Calculated properties

crystal & system & method & remark & infrared intensity (per cell, field normal to the surface) [km/mol] \\
\hline
α-cristobalite SiO2(101) with 4.9 single silanols per nm² & band of the skeletal bend at C bonded to three C and Hf (3 modes per cell) at the reacting site after the step O-H* + Hf(MeCp)2Me(OMe) → O-Hf(MeCp)2(OMe)* + CH4, 1.6 nm² cell & r²SCAN+rVV10 & not checked against measurements; the product may have lower forms & 1.3 \\